r2SCAN run on amorphous multicomponent oxide with In, Ga and Zn cations in a mole ratio of 3:2:1, O atom (of those within 4 Å) whose 1s level changes most at interstitial H (charge -1) (remark: such values missed their lab check; a learned potential made the glass; some sites aren't minima in HSE06; some sites include a lasting rearrangement of the glass; most sites probably have a lower form) finished: ¹⁷O C_Q magnitude (mean of 32 sites) = 3.48 MHz, ¹⁷O C_Q magnitude (min of 32 sites) = 1.27 MHz, largest absolute ¹⁷O quadrupole coupling constant C_Q among 32 sites = 6.87 MHz, spread (1 s.d.) in the absolute value of the nuclear quadrupole coupling constant C_Q of ¹⁷O among 32 sites = 1.51 MHz, ¹⁷O NMR quadrupolar coupling magnitude abs(C_Q), averaged over the 7 sites with 2 O–In and 1 O–Ga bonds each = 5.12 MHz, ¹⁷O NMR quadrupolar coupling magnitude abs(C_Q), averaged over the 5 sites with 2 O–In and 2 O–Ga bonds each = 2.73 MHz
PBEsol run on substitutional Mn on Ni sites at the NiAl(110)/TaN(0001) interface (WC-type TaN, Ta-terminated), one solute atom per 1.51 nm², with TaN strained 1.5% and -0.6% to fit a 13:20 surface-cell match at 16.1° rotation (remark: not checked against measurements; an idealized interface, with no sites tried inside the TaN) finished: ΔE_seg for the lowest-energy segregation site, bulk NiAl substitutional reference (negative = attractive) = -0.53 eV
transition-state theory on HSE06-D3(BJ)//r2SCAN+rVV10 with a ωB97M-V cluster correction run on α-cristobalite SiO2(101) with 4.9 single silanols per nm², reaction Zn-O-H* + GaMe3 → Zn-O-GaMe2* + CH4 (next cycle's ligand exchange; following O-H* + ZnMe2 → O-ZnMe* + CH4 and then O-ZnMe* + H2O → O-Zn(OH)* + CH4; the grafted Zn is bonded to one O and one OH of the surface), 1.63 nm² cell (remark: r2SCAN+rVV10 missed its lab check on barriers; a higher saddle may lie on the way; a lower path may exist) finished: decadic logarithm of the unimolecular rate constant (s⁻¹) for reaction of the adsorbed complex at 400 °C = 3.0
r2SCAN+rVV10 run on h-BN monolayer, free-standing, with a 21.8° tilt grain boundary of 5- and 7-membered rings with like-atom N-N bonds, and one Ga atom, transition-state structure for through-plane migration across the sheet finished: energy cost of deforming the sheet = 8.76 eV
r2SCAN run on wurtzite gallium mononitride, Sc(Ga)–V(N) center, ground-state configuration in each charge state (remark: the spin is unsure; not checked against measurements) finished: lowest principal value of the elastic dipole tensor for q = -1, EF = E_VBM (positive = expansive) = -0.3 eV, intermediate principal value of the elastic dipole tensor (positive = expansive) for charge state -1, Fermi level at the VBM = 4.7 eV, largest eigenvalue of the defect force-dipole tensor at charge -1, with the Fermi level at the valence band edge (positive when the defect expands the lattice) = 7.6 eV
HSE06 (partly with r2SCAN force constants) + T-matrix and Boltzmann transport run on carbon in #227, point defect Sr(C), 1 × 10^20 defects per cm^3, each with charge +1 and 3 unpaired electrons, no phonon scattering by free carriers (remark: the same calculation in r2SCAN missed its lab check on dopants that give free carriers; leaves out scattering by the defect's spin or reorientation; from a small supercell, whose images affect the defect strongly) finished: average defect scattering rate of 4 THz phonons from mass contrast alone = 2.4 ns⁻¹, average defect scattering rate of 6 THz phonons from mass contrast alone = 24 ns⁻¹, average defect scattering rate of 8 THz phonons from mass contrast alone = 330 ns⁻¹, average defect scattering rate of 12 THz phonons from mass contrast alone = 170 ns⁻¹, average defect scattering rate of 16 THz phonons from mass contrast alone = 70 ns⁻¹, average defect scattering rate of 24 THz phonons from mass contrast alone = 75 ns⁻¹
HSE06 run on rutile tin(IV) oxide, N(O)–Sb(Sn) center, charge +1, spin 1/2, about Cs symmetry, nucleus: N with 1 Sb at 2.07 Å and 2 Sn at 2.14 Å, part of the defect and with the most spin finished: ¹⁴N isotropic hyperfine coupling constant = 31.8 MHz, dipolar hyperfine coupling T of ¹⁴N (A∥ = A_iso + 2T) = 41.6 MHz, quadrupolar coupling constant CQ for nitrogen-14 = 3.99 MHz, asymmetry parameter of the electric-field-gradient (EFG) tensor = 0.45, ∫(ρ↑ − ρ↓) dV over the atom's Voronoi cell = 0.933 electrons, s contribution to the site's PAW-sphere spin magnetisation = 0.023 electrons
r2SCAN run on amorphous multicomponent oxide with In, Ga and Zn cations in a mole ratio of 2:1:3, O atom (bonded to 1 In, 1 Ga and 1 Zn; 3.33 Å from the defect) at interstitial H (charge -1; as H on metal; nearest metals In at 1.9 Å, In at 2.0 Å, In at 3.0 Å, Zn at 3.5 Å and Zn at 3.6 Å) (remark: such values missed their lab check; a learned potential made the glass; usually not the lowest form at this charge; includes a lasting rearrangement of the glass) finished: ¹⁷O quadrupole coupling constant (C_Q) = 3.41 MHz, EFG tensor asymmetry = 0.43
HSE06 run on O_i point defect near the interface of a-SiO2 on a-InGaZnO4, 5.1 Å into the amorphous InGaZnO4 from interface 1, bonded to 1 O at charge +2, bonded to 1 Ga + 1 In + 1 Zn at charge 0, Fermi level at the VBM of amorphous InGaZnO4, against O2 molecules (remark: one site in one model; the defect moves or rebonds away from this site; not checked against measurements) finished: E^f (q = 0) = 1.26 eV
HSE06 run on zincblende carborundum, point defect Cu(Si), 3C polytype, charge -1, spin 1, about C3v symmetry, nucleus: C with 3 Si at 1.84 to 1.86 Å and 1 Cu at 2.02 Å, 2.02 Å from the atom with the most spin, mean of 3 alike finished: ¹³C hyperfine tensor eigenvalue with the smallest absolute value = 17.4 MHz, intermediate-magnitude principal value of the ¹³C hyperfine tensor = 20.0 MHz, largest-magnitude principal component of the carbon-13 HFC tensor = 62.4 MHz, core-polarization contribution to the ¹³C isotropic hyperfine coupling constant = -17.5 MHz
DD-r2SCAN run on diamond-cubic Ge in Fd-3m, S on Ge's site next to a vacancy of Ge, net spin 0 μB at charge 0 and 1 μB at charge -1 (remark: the spin is unsure; depends on the cell's size; such values missed their lab check) finished: relaxation energy in charge state 0, from the equilibrium geometry of charge state -1 = 0.03 eV, electron–phonon coupling strength (Huang–Rhys factor) in charge state 0, from the geometry of charge state -1 = 3.5, effective harmonic phonon energy of the q = 0 potential energy curve in the 0/-1 configuration coordinate diagram = 9 meV, relaxation energy in charge state -1, from the equilibrium geometry of charge state 0 = 0.05 eV, electron–phonon coupling strength (Huang–Rhys factor) in charge state -1, from the geometry of charge state 0 = 4.8, effective harmonic phonon energy of the q = -1 potential energy curve in the 0/-1 configuration coordinate diagram = 10 meV
r2SCAN run on one additional Cl atom incorporated in an amorphous Ta4N5 matrix, averaged over supercells, no ZPE correction (remark: not checked against measurements; a most stable site has a host atom moved to another place, and a lower one may have been missed; a cell of the glass isn't fully settled; a learned potential made the glass) finished: solution energy E_sol at the lowest-energy site (per atom, referenced to Cl2 gas) = -1.15 eV
r2SCAN molecular dynamics run on a-HfO2, initially bare, after adding HF at 10.0 nm⁻², recoil ejection of H from the surface, 7.709 eV H recoil perpendicular to and away from the surface, site 2.12 Å below the outermost atom, 1 H–F surface bond, cell area 1.19 nm², 0 K, one run (remark: a learned potential made the glass) finished: potential energy gained by the system at time 1.42 fs = 0.60 eV, potential energy gained by the system at time 2.96 fs = 2.34 eV, potential energy gained by the system at time 4.82 fs = 4.34 eV, potential energy gained by the system at time 7.19 fs = 5.38 eV, potential energy gained by the system at time 11.53 fs = 5.81 eV, potential energy gained by the system at time 18.55 fs = 5.94 eV
HSE06 run on rhombohedral perovskite lanthanum aluminium oxide, F(O)–Sr(La) center, ground-state configuration in each charge state (remark: rough, as the host's stress is far from linear; depends on the cell's size; not checked against measurements) finished: relaxation volume ΔV_rel of the +1 charge state, Fermi energy at the valence band edge = 1.4 Å3, relaxation volume for q = +1, EF at the CBM = -0.1 Å3
PBEsol run on polar orthorhombic (Pca21) HfO2 with Ce on 12.5% of the cation sites, (001) film, in-plane biaxial strain -2%, a single quasi-random Hf28Ce4O64 configuration (remark: not checked against measurements) finished: lattice constant a = 5.160 Å, cell length b = 4.970 Å, lattice constant c = 5.177 Å
rev-vdW-DF2 run on CH3 adsorbed on Al-terminated RuAl(100) precovered with 1.9 tmm per nm², 1.07 nm² cell, tmm: trimethylenemethane finished: q_ads (Bader) = -0.78 e, ΔΦ_ads = 0.23 eV, highest-frequency harmonic mode of the adsorbate = 2963 cm-1
HISS + one-dimensional multiphonon theory with HSE06 coupling run on anatase TiO2 in I41/amd, N on O's site, net spin 1 μB at charge +2 and 0 μB at charge +1, in a metastable form at charge +2 (remark: one charge is never the lowest (negative U); the host also self-traps holes; such values missed their lab check badly, and real capture can be far faster) finished: direct multiphonon-emission cross section for valence-band hole capture at 300 K, q = +1 = 1.2e-20 cm²
PBEsol ΔSCF on r2SCAN+rVV10 geometries run on AlN(0001) with 3/4 ML of F (1 ML = one per top-layer Al atom), surface Al atom (bonded to 3 N, and to P of the adsorbate; 1.7 Å below the adsorbate-free surface's top heavy atom) beside intact adsorbed PH3, adsorption density 1.00 nm⁻² (remark: its lab check passed, but had no case like this; the slab has an unscreened polarization field; the slab's own field lowers the top's lines by roughly 0.55 eV against the substrate's; a bond of the surface opens) finished: ΔEB(Al 2p3/2) relative to the substrate line = 0.02 eV
r2SCAN run on low-density a-InGaZnO4 (ρ = 5.24 g/cm³), O atom (bonded to 1 Ga and 2 Zn; 3.03 Å from the defect) at an O vacancy holding two H (charge 0; as two H on metals; the missing O was bonded to 1 In, 1 Ga and 1 Zn; nearest metals Ga at 1.7 Å, Zn at 2.0 Å, In at 2.6 Å, Zn at 3.0 Å and In at 3.6 Å) (remark: not checked against measurements; a learned potential made the glass; includes a lasting rearrangement of the glass; with the core hole its sign may differ) finished: initial-state contribution to the O 1s binding energy shift from the average over O atoms in the defect-free film = -0.22 eV, initial-state ΔBE(O 1s) vs. the same atom without the defect = -0.34 eV
LAK on r2SCAN geometries run on Ga-Zn-O in the amorphous phase (Ga:Zn at. ratio 2:1), Zn atom (neighbours O at 1.93, 1.96, 2.00 and 2.02 Å; nearest metal Ga at 3.18 Å; 4.7 Å from the defect) at an O vacancy holding one H (charge 0; as H on metal; the missing O was bonded to 2 Ga and 1 Zn; nearest metals Zn at 1.7 Å, Ga at 2.1 Å, Ga at 2.5 Å, Ga at 3.0 Å and Ga at 3.2 Å) (remark: not checked against measurements; a learned potential made the glass; it may ionize in a larger cell; the isotropic part lacks core polarization; this form is never the stable one in HSE06) finished: Fermi contact term a_iso for ⁶⁷Zn = 11.6 MHz, smallest-magnitude principal value of the ⁶⁷Zn hyperfine tensor = 11.1 MHz, principal value of A(⁶⁷Zn) with the second-largest magnitude = 11.2 MHz, principal value of A(⁶⁷Zn) with the largest magnitude = 12.4 MHz
PBEsol on rescaled r2SCAN geometries run on Al3Ni2 in #164, substrate-free layer, 1 nm thick, parallel to the (11-20) plane, number of atomic layers N = 5 finished: N(EF) = 0.412 states/(eV atom)
RPBE//r2SCAN+rVV10 run on fluorinated monoclinic ZrO2(-111), with 18.0 F per nm², reaction Zr* + 4 F* + 3 NH3(g) → Zr vacancy + ZrF(NH2)3(g) + 3 HF(g) at a top Zr atom (originally bonded to 6 F; already out on the surface, 6.4 Å from its lattice site), in a rebuilt form of the surface, 1.33 nm² cell (remark: r2SCAN+rVV10 missed its lab check on which materials etch; the surface has many rebuilt forms, and lower ones may exist; the surface is metastable, as it has a lower form) finished: overall energy of reaction per atom etched = 4.76 eV
PBEsol (partly with r2SCAN force constants) + T-matrix and Boltzmann transport run on aluminium antimonide in #216, point defect Ta(Al), charge state 0, 2 unpaired spins, defect concentration 1e20 cm⁻³ (remark: the same calculation in r2SCAN missed its lab check; leaves out scattering by the defect's spin or reorientation) finished: decrease in the lattice contribution to the thermal conductivity at 300 K = 57 %, excess thermal resistivity at 300 K = 33 m K/kW
r2SCAN run on In-Ga-O in the amorphous phase (In:Ga at. ratio 1:1), O atom (neighbours Ga at 1.99 Å (which has 5 O), In at 2.15 Å (5 O), In at 2.18 Å (6 O), In at 2.45 Å (5 O); 2.8 Å from the defect) at an O vacancy (charge +2; the missing O was bonded to 3 In; nearest metals In at 2.7 Å, In at 2.7 Å, Ga at 2.8 Å, In at 2.9 Å and In at 3.2 Å) (remark: such values missed their lab check; a learned potential made the glass) finished: ¹⁷O quadrupole coupling constant (C_Q) = 3.97 MHz, EFG tensor asymmetry = 0.57